DFT-HSE06 gives tetragonal La2ZrN2S2 (I4/mmm) a computed band gap of 1.65 eV.
DFT-HSE06 predicts that BaCd2O3 (Pmmn) has a computed band gap of 1.73 eV.
DFT-HSE06 gives monoclinic K(H3PO4)(H2PO4) (P21/c) a computed band gap of 7.53 eV.
DFT-HSE06 gives rhombohedral AgZnF6 (R-3) a computed band gap of 1.54 eV.
DFT-HSE06 predicts that Sr6ScGa(BO3)6 (R-3) has a computed band gap of 6.73 eV.
DFT-HSE06 gives trigonal Sr2SnSe3 (P-3m1) a computed band gap of 1.92 eV.
DFT-HSE06 predicts that monoclinic COSCl2 (P21/c) has a computed band gap of 4.30 eV.
DFT-HSE06 predicts that rhombohedral K3ReTeO8 (R3m) has a computed band gap of 4.82 eV.
DFT-HSE06 predicts that monoclinic C8H7Cl4N2O2 (P21/m) has a computed band gap of 0.00 eV.
DFT-HSE06 predicts that MnVI6 (C2/m) has a computed band gap of 0.00 eV.
DFT-HSE06 gives CuBF4 (P21/c) a computed band gap of 3.39 eV.
DFT-HSE06 gives TlGaUBr6 (P-31c) a computed band gap of 2.20 eV.
DFT-r2SCAN gives Ti2Zn2Al (Cmmm) a computed band gap of 0.00 eV.
DFT-r2SCAN gives trigonal Nb4In2CN (P-3m1) a computed band gap of 0.00 eV.
DFT-r2SCAN gives Nb2MnIr5 (Amm2) a computed band gap of 0.00 eV.
r2SCAN+rVV10 gives C15H19AuClN3O (P21) a computed band gap of 4.17 eV.
DFT-HSE06 predicts that rhombohedral Mg3NiCl8 (R-3m) has a computed band gap of 4.42 eV.
DFT-HSE06 gives Rb2SmAcSe4 (P2/m) (remark: 4f levels left out) a computed band gap of 2.92 eV.
DFT-r2SCAN gives rhombohedral Lu3Pd4 (R-3) a computed band gap of 0.00 eV.
DFT-r2SCAN predicts that tetragonal Nb5Rh4Ir (P4/mmm) has a computed band gap of 0.00 eV.
r2SCAN+rVV10 gives tetragonal Cs2NaLiTe2 (P-4m2) a computed band gap of 2.69 eV.
DFT-r2SCAN predicts that trigonal TiV3Ge2C2 (P3m1) has a computed band gap of 0.00 eV.
DFT-HSE06 gives monoclinic Ba3Ce2UN6 (C2/m) a computed band gap of 0.00 eV.
r2SCAN+rVV10 gives monoclinic In2SiSeS2 (C2/m) a computed band gap of 1.09 eV.
DFT-r2SCAN gives hexagonal Y4SiN3 (P63/mmc) a computed band gap of 0.00 eV.
DFT-r2SCAN gives trigonal Y3MgAl8 (P3m1) a computed band gap of 0.00 eV.
DFT-HSE06 gives monoclinic Ca2LuBiO6 (P21/c) a computed band gap of 3.74 eV.
DFT-HSE06 predicts that CrTiAsO6 (P-31c) has a computed band gap of 3.84 eV.
DFT-HSE06 gives cubic CaYMgIn (F-43m) a computed band gap of 0.00 eV.
GW (G0W0 from r2SCAN) predicts that triclinic Ba(AsF6)2 (P1) has a computed band gap of 11.04 eV.
DFT-HSE06 predicts that PaV3O6 (R3) has a computed band gap of 1.58 eV.
DFT-HSE06 gives Sr2ZnNpO6 (C2/m) a computed band gap of 3.77 eV.